We ran DFT-PBE on rhombohedral YSc2GaN4 in R3m, #160 (ordered, space group R3m, 30% unlike pairs) and found that its energy relative to the R3m order with 20% unlike pairs is 3.086 meV/atom.

When rhombohedral Y2ScAlN4 in R3m, #160 (ordered, space group R3m, 10% unlike pairs) is calculated with PET-OMat-S+D3(BJ) (machine-learned potential), the energy relative to the R3m order with 20% unlike pairs is 13.97 meV/atom.

We ran DFT-PBEsol on rhombohedral YSc2Al2N5 in R3m, #160 (ordered, space group R3m, 30% unlike pairs) and found that its energy relative to the R3m order with 20% unlike pairs is -3.995 meV/atom.